Calculated properties

Ti4Fe3Rh (Im-3m) | PBE | average volume per atom: 13.5 Å³ per atom
CsHgCl3 (P3121) | r2SCAN+rVV10 | ρ: 4.74 g/cm^3 | signed distance to the hull of all other phases (positive above): -15 meV per atom | E_coh: 2.59 eV per atom
ZnNi2Co3 (#12) | r2SCAN+rVV10 | maximum local magnetic moment: 1.94 μB | magnetisation μ_0M: 1.12 T | absolute spin polarisation at the Fermi level: 61 % | magnetic energy difference ΔE = E_other − E_FM (lowest-energy other order): 61 meV per magnetic atom
SnP2S (Pmn21) | HSE06 | calculated band gap: 0.27 eV
Li4GeO5 (#6) | r2SCAN | average volume per atom: 8.4 Å³ per atom
CaCs2O2 (#72) | r2SCAN | average volume per atom: 24.7 Å³ per atom
PtTc2 (#189) | PBE | ρ: 14.77 g/cm^3 | signed distance to the hull of all other phases (positive above): 83 meV per atom | E_coh: 6.61 eV per atom | density of states at the Fermi level: 0.87 per eV per atom
Th2CF2 (#164) | r2SCAN+rVV10 | average volume per atom: 16.9 Å³ per atom
BiScO3 (R3c) | PBEsol, quasi-harmonic to first order | mean linear thermal expansivity at 300 K calculated with the PBEsol functional: 7.8 ppm/°C | average linear thermal expansion coefficient from 300 to 1000 K calculated with PBEsol: 8.8 ppm/°C | Grüneisen γ (PBEsol, 300 K): 0.92
AuSiAs (#160) | HSE06 | calculated band gap: 1.23 eV
WB6 (#194) | PBE | ρ: 7.59 g/cm^3 | signed distance to the hull of all other phases (positive above): 113 meV per atom | E_coh: 6.62 eV per atom | density of states at the Fermi level: 0.07 per eV per atom
B1 HoS | r2SCAN (remark: 4f moments left out) | total magnetic moment per atom: 0.00 μB per atom
sulvanite-type NbCu3Se4 | r2SCAN+rVV10 | average volume per atom: 22.1 Å³ per atom
MoCrLiO4 (#15) | r2SCAN+U | calculated minimum direct band gap: 1.51 eV
LaClF2 (#63) | DD-r2SCANH with spin-orbit coupling | calculated band gap: 8.75 eV
PbCO3 (P213) | HSE06 | calculated band gap: 4.89 eV; vs expt.: PbCO3 (Pnma): band gap = 4.4 eV